First-principles data

## wurtzite AlN (P6<sub>3</sub>mc, #186)
DFT-PBEsol results
κ<sub>l</sub>,avg (300 K): 304.3 W/m-K
phonon thermal conductivity perpendicular to the c-axis at 300 K: 310.7 W/m-K
c-axis component of the lattice thermal conductivity tensor at 300 K: 291.3 W/m-K
directionally averaged lattice thermal conductivity at 300 K without isotope scattering: 304.6 W/m-K
experimental value: thermal conductivity 2.85 W/(cm K) (2H), thermal conductivity 170 W/(m K) (packaging ceramic), thermal conductivity 2.85 W/(cm K), or 285 W/(m K) (wurtzite, 300 K, highest measured value)